Calculated properties

Be(NO3)2 (I-42d) | optB86b-vdW | ρ_calc 1.18 g/cc | energy relative to the most stable decomposition products 29 meV per atom
Bi3TeI (R3m) | r2SCAN+rVV10 | ρ_calc 7.82 g/cc | energy relative to the most stable decomposition products 20 meV per atom | crystal binding energy relative to isolated atoms 2.55 eV/atom
KBiS2 (R-3m) | r2SCAN meta-GGA | ρ_calc 4.75 g/cc | energy relative to the most stable decomposition products -70 meV per atom
BiBaSb₂ (P4/mmm) | r2SCAN+rVV10 | ρ_calc 7.79 g/cc | energy relative to the most stable decomposition products 151 meV per atom | crystal binding energy relative to isolated atoms 3.12 eV/atom | total density of states (TDOS) at E_F 0.51 per eV per atom
C54 TiGe₂ (Fddd) | r2SCAN meta-GGA | ρ_calc 6.75 g/cc | energy relative to the most stable decomposition products 49 meV per atom | crystal binding energy relative to isolated atoms 4.54 eV/atom | total density of states (TDOS) at E_F 0.33 per eV per atom; vs expt.: density 6.69 g/cm³ (TiSi2 type, X-ray)
Na13Ca3C2P2 (P4/mmm) | r2SCAN meta-GGA | ρ_calc 1.28 g/cc | energy relative to the most stable decomposition products 122 meV per atom | crystal binding energy relative to isolated atoms 2.32 eV/atom | total density of states (TDOS) at E_F 0.42 per eV per atom
SrZnVO₅H (P2₁2₁2₁) | r2SCAN+rVV10 | ρ_calc 4.48 g/cc | energy relative to the most stable decomposition products -40 meV per atom | crystal binding energy relative to isolated atoms 5.26 eV/atom
SnAlY (Cmcm) | r2SCAN meta-GGA | ρ_calc 5.50 g/cc | energy relative to the most stable decomposition products 53 meV per atom | crystal binding energy relative to isolated atoms 4.22 eV/atom | total density of states (TDOS) at E_F 0.33 per eV per atom
LiSi₆S (R-3m) | r2SCAN meta-GGA | ρ_calc 2.21 g/cc | energy relative to the most stable decomposition products 39 meV per atom | crystal binding energy relative to isolated atoms 4.41 eV/atom
RhSiP (F-43m) | DFT (PBEsol) | ρ_calc 6.00 g/cc | total density of states (TDOS) at E_F 0.43 per eV per atom
Ti₂Pr₂O₅S₂ (I4/mmm) | r2SCAN meta-GGA | ρ_calc 4.95 g/cc | energy relative to the most stable decomposition products -16 meV per atom
Pb₂RuZr₆ (P-62m) | r2SCAN meta-GGA | ρ_calc 8.74 g/cc | energy relative to the most stable decomposition products 19 meV per atom | crystal binding energy relative to isolated atoms 5.48 eV/atom | total density of states (TDOS) at E_F 1.15 per eV per atom